Computed values

α-cristobalite SiO2(101) surface with 4.9 single silanol groups per nm², band of the O-C stretch of CH3 bonded to O (the higher in wavenumber of 2 such; 2 modes per cell) at the reacting site after the step Hf-O-H* + Ti(OMe)4 → Hf-O-Ti(OMe)3* + MeOH (earlier: HfCl4 binds at O-H and loses Cl as HCl, then H2O replaces the grafted group's Cl with OH, releasing HCl (three times)), 1.6 nm² cell
functional: r2SCAN+rVV10
remark: not checked against measurements; the product may have lower forms
integrated IR absorption intensity per cell, polarised along the surface normal: 240 km/mol